Calculated properties

Calculations on monoclinic aluminum niobate (C2/m, no. 12) (-0.5% uniaxial strain along [100]) with PET-OMat-S+D3(BJ) (machine-learned potential) yield an elastic strain energy of 0.219 meV per atom and a σ (uniaxial, tension positive) of -1.168 GPa.
Calculations on As5Ga6Sb (P3m1, no. 156) (+3% biaxial strain in the (11-20) plane) with PBEsol yield an elastic strain energy of 17.41 meV per atom and an average in-plane stress (tensile positive) of 3.864 GPa.
Calculations on In2O3 (indium(III) oxide) (C2/m, no. 12) (+2% biaxial strain in the (100) plane, other dimensions held) with r2SCAN yield an elastic strain energy of 10.51 meV per atom and an average in-plane stress (tensile positive) of 6.416 GPa.
Calculations on MgO8Zn7 (Cm, no. 8) (+1% uniaxial strain along [100]) with rigid-ion Morse (force field) yield an elastic strain energy of 0.349 meV per atom and a σ (uniaxial, tension positive) of 0.988 GPa.
With MACE-MPA-0 (machine-learned potential), we obtain for TiVO4 (Cmmm) (-0.8% biaxial strain in the (100) plane) an elastic strain energy of 2.097 meV per atom and an average in-plane stress (tensile positive) of -4.035 GPa.
With CHGNet 0.3.0+D3(BJ) (machine-learned potential), we obtain for O24VZr11 (Pmm2, no. 25) (+2% biaxial strain in the (001) plane) an elastic strain energy of 11.33 meV per atom and an average in-plane stress (tensile positive) of 7.695 GPa.
Calculations on CdTe2Zn (R3m, no. 160) (+1% biaxial strain in the (0001) plane) with PET-OMat-S (machine-learned potential) yield an elastic strain energy of 1.468 meV per atom and an average in-plane stress (tensile positive) of 0.709 GPa.
With PBEsol, we obtain for BaO6SrZr2 (P4/mmm, no. 123) (+1.2% biaxial strain in the (001) plane) an elastic strain energy of 4.330 meV per atom and an average in-plane stress (tensile positive) of 4.190 GPa.
Calculations on Hf2Ni3Si4 (Cmce, no. 64) (+3% biaxial strain in the (001) plane) with r2SCAN (remark: doubtful) yield an elastic strain energy of 24.39 meV per atom.
Calculations on a two-dimensional crystal of HfTe4W (+1% biaxial strain in its plane) with PBE yield an elastic strain energy of 2.022 meV per atom and a mean normal membrane stress (tension positive) of 0.773 N/m.
With GFN1-xTB (tight binding), we obtain for alpha-PbO2-type titanium dioxide (-1% biaxial strain in the (010) plane) an elastic strain energy of 1.640 meV per atom and an average in-plane stress (tensile positive) of -2.918 GPa.
Calculations on CrMoO6 (Amm2, no. 38) (+3.6% biaxial strain in the (001) plane, other dimensions held) with PET-OMAD-S (machine-learned potential) yield an elastic strain energy of 23.98 meV per atom and an average in-plane stress (tensile positive) of 7.204 GPa.
Calculations on defect chalcopyrite CdGa2Te4 (I-4) (+2.4% biaxial strain in the (001) plane) with r2SCAN+D3(BJ) yield an elastic strain energy of 4.000 meV per atom and an average in-plane stress (tensile positive) of 0.807 GPa.
Calculations on BrClRb2 (P4/mmm, no. 123) (+1.5% biaxial strain in the (001) plane) with PBE yield an elastic strain energy of 1.815 meV per atom and an average in-plane stress (tensile positive) of 0.553 GPa.
With PBEsol, we obtain for Al2As5In4Sb (Cm, no. 8) (+2% biaxial strain in the (100) plane) an elastic strain energy of 7.063 meV per atom and an average in-plane stress (tensile positive) of 2.125 GPa.
With MACE-MPA-0 (machine-learned potential), we obtain for AsGa2Sb (Pmm2, no. 25) (+1.2% biaxial strain in the (100) plane) an elastic strain energy of 2.507 meV per atom and an average in-plane stress (tensile positive) of 1.242 GPa.